Simulation summary

crystal	space group	case	theory	remark	result
dissociation of an isolated MoFCl₅ molecule into MoCl₅ and F⁻ upon capture of a free electron	-	-	r2SCAN-D4//ωB97X-D3(BJ)	not checked against measurements	thermodynamic threshold (T = 0 K) -0.03 eV
amorphous InGaZnO4 of low density (4.75 g/cm³)	-	O atom (neighbours Ga at 1.81 Å (which has 4 O), Zn at 1.98 Å (4 O), In at 2.14 Å (5 O); 3.23 Å from the defect) at an O vacancy holding one H (charge -1; as H on metal; the missing O was bonded to 2 In and 1 Ga; nearest metals Ga at 1.6 Å, In at 2.3 Å, Ga at 3.3 Å, In at 3.6 Å and In at 3.7 Å)	r2SCAN ΔSCF	not checked against measurements; a learned potential made the glass; metals trap two of the electrons, and in HSE06 such forms are almost never as stable as charge +1; without the cell's charged background, about 0.2 eV higher per unit of positive charge	ΔBE(O 1s) relative to the O mean in the defect-free film -0.48 eV
gas-phase reaction [Ca(OiPr)2]2 → 2 Ca(OiPr)2	-	-	a collision-limit estimate on r2SCAN-D4//PBE0-D3(BJ)	not checked against measurements	log10 of an upper bound on the high-pressure rate constant in s⁻¹ at 200 °C -5.9; log10 of an upper bound on the high-pressure rate constant in s⁻¹ at 300 °C -1.0; log10 of an upper bound on the high-pressure rate constant in s⁻¹ at 400 °C 2.5
Cu	Fm-3m	C trapped at a vacancy, C next to 5 Cu	r2SCAN	-	smallest ħω of the three localized C modes in a rigid host lattice 28 meV; ħω_2 of C in the frozen host (ω1 ≤ ω2 ≤ ω3) 75 meV; highest vibrational mode energy ħω of C (host atoms fixed) 75 meV
reaction AlH2(acac)* → AlH(acac)* + H* on Ni(111)	-	acac: acetylacetonate	RPBE//rev-vdW-DF2	-	saddle-point energy with respect to the gaseous reactant -0.12 eV
clean (110) surface of molybdenum	-	reaction Mo(MeCp)(CO)2(NO) → O* + C8H7MoNO2* (Mo(MeCp)(CO)2(NO) = dicarbonyl(methylcyclopentadienyl)(nitrosyl)molybdenum), lateral cell area: 1.12 nm²	rev-vdW-DF2//r2SCAN+rVV10	r2SCAN+rVV10 missed its lab check on barriers	transition-state level, with the zero of energy at the separated reactants -6.15 eV
hydroxylated (1̄11) surface of monoclinic ZrO₂ with 4.5 bridging OH groups per nm²	-	surface Zr atom (bonded to 6 O, and to Cl of the adsorbate; 1.5 Å below the adsorbate-free surface's top heavy atom) beside reacted SiH2Cl2 (split into SiH2 (on O) and 2 × Cl (on Zr)), areal coverage of 0.75 per square nanometer	HSE06 ΔSCF on r2SCAN+rVV10 geometries	its lab check passed, but had no case like this; its calibration, in a metal, may not carry over; other products may be lower; less sure for a transition metal in a compound	zirconium 3d5/2 ionisation energy referred to the adsorbate-free surface's vacuum level after calibration against a single measured line 185.91 eV
amorphous SiO2 with 4.1 OH per nm²	-	C atom (in C6H16NSi; bonded to 3 H and C; one of 4 alike) of reacted SiH3(NiPr2) (split into C6H16NSi (on O) and H (on Si)), coverage 0.69 per nm²	r2SCAN ΔSCF on r2SCAN+rVV10 geometries	not checked against measurements; one small patch, and a learned potential made the glass; the surface is metastable, as it has a lower form; other products may be lower	C 1s BE shift (reference: C attached to C and 3 H in SiH₃(NiPr₂) vapor) -0.20 eV; ΔBE_initial-state(C 1s) vs. C bonded to 3 H and C in SiH₃(NiPr₂)(g) 0.57 eV; final-state contribution to the C 1s core-level shift relative to C bonded to 3 H and C in gas-phase SiH₃(NiPr₂) -0.77 eV
N on O's site in amorphous Ga2O3	-	at an O site originally bonded to Ga at 1.85 Å, Ga at 1.85 Å, Ga at 1.96 Å	DD-PBE0	a learned potential made the glass; not checked against measurements, and a related check on crystals missed; a single hole may be bound too weakly; one site in one model	effective correlation energy U_eff 0.47 eV
chromium–lanthanum neutral-atom pair in isolation	-	lowest state found, referenced to the free atoms	scalar-relativistic Hartree-Fock	not checked against measurements	pair potential V(r) at r = 0.7 Å 648.6 eV; pair potential V(r) at r = 0.8 Å 403.9 eV; pair potential V(r) at r = 0.9 Å 251.5 eV; pair potential V(r) at r = 1 Å 157.4 eV; pair potential V(r) at r = 1.1 Å 101.7 eV; pair potential V(r) at r = 1.2 Å 67.83 eV
solid Zr(C8H16NO)4 (C8H16NO has SMILES CC(C)N=C([O-])C(C)(C)C)	-	molecular crystal, space group Cc, 2 formula units per primitive cell	PBE0-D4//rev-vdW-DF2	the same calculation in rev-vdW-DF2 missed its lab check on differences between like compounds	electronic sublimation energy (no vibrational corrections) 127.7 kJ/mol; heat of sublimation at 298 K 124.3 kJ/mol; D4 contribution to ΔE_sub (static) 157.6 kJ/mol
wurtzite AlN co-doped with Zn (16.7% of cation sites) and Hf (16.7% of cation sites)	-	(0001) film, equibiaxial strain 0%, one SQS realization, cell contents Al₃₂Zn₈Hf₈N₄₈	LDA	not checked against measurements	static dielectric constant in the c-plane, strain-clamped 9.87; low-frequency dielectric constant for E ∥ c, clamped cell 13.60
ordered Hf₀.₅Zr₀.₅O₂	Pc	V_O-V_O complex, polar orthorhombic phase, Hf and Zr in alternate (001) planes, charge -1, spin 1/2, on the O site with 2 Hf and 2 Zr at a mean 2.19 Å and the O site with 2 Hf and 2 Zr at a mean 2.19 Å, about C1 symmetry, nucleus: Zr with 6 O at 2.07 to 2.24 Å, 3.4 Å from the atom with the most spin	HSE06	hardly checked against measurements for such a metal; this charge is never the stable one; the orbital term is left out, and may be large; the isotropic part lacks core polarization	anisotropic component (A∥ − A_iso)/2 of the ⁹¹Zr hyperfine tensor -2.33 MHz
ScHCl	R3̄m	r2SCAN lattice parameters and atomic positions	PBEsol + Boltzmann transport with a constant mean free path	not checked against measurements; without dispersion, so weakly bound layers or chains may lie too far apart	orbital magnetoresistance with the field perpendicular to the current (three-axis average, field × mean free path = 100 T nm) 0.83 %; orbital magnetoresistance with the field perpendicular to the current (three-axis average, field × mean free path = 1000 T nm) 52 %; three-axis-averaged longitudinal orbital magnetoresistance at Bλ = 100 T·nm 0.20 %; three-axis-averaged longitudinal orbital magnetoresistance at Bλ = 1000 T·nm 1.8 %
TiN	Fm3̄m	uniaxial tension along [100] superimposed on a constant hydrostatic pressure of 8 GPa, other stress components relaxed, stress and strain relative to the hydrostatic state	r2SCAN	-	volume strain εV in tension at ε = 1% 0.7 %; volume strain εV in tension at ε = 2.5% 1.7 %; volume strain εV in tension at ε = 5% 3.3 %; volume strain εV in tension at ε = 7.5% 5.1 %
short-circuited WN(0001)/Hf₀.₅Zr₀.₅O₂(001)/WN(0001) capacitor with a polar Pca2_1 film and W-terminated electrodes	-	8 cation layers thick, ordered alloy, NiAs-type WN strained to match the film, abrupt interfaces, single domain, polarization relative to cubic fluorite	spin-polarized r2SCAN+rVV10 on geometries relaxed without spin	the same calculation in r2SCAN+rVV10 missed its lab check; the electrode is strained by up to 7.2%; includes any change in the interface's bonding	Φn(P away from electrode) − Φn(P toward electrode) 0.07 eV